CdZn$_{2}$O$_{3}$ (space group No. 6), neutral missing Cd atom ($\mathrm{v_{Cd}}$) (site 1 of 2), 24-atom cell
functional: r²SCAN
mean outward shift of the defect site's first shell of neighbours: 0.106 Å
largest shift of a host atom: 0.205 Å

NaFeP (space group No. 129)
functional: GGA-PBEsol
density of states within about 0.2 eV of the Fermi level: 0.401 states/eV per atom